[HSE06 hybrid DFT] ordered Na1.75Li0.25Se (space group P-43m) (remark: doubtful: it includes the strain energy of another functional's geometry): Li2Se–Na2Se mixing energy (Fm-3m endmembers as reference) = 20.45 meV per atom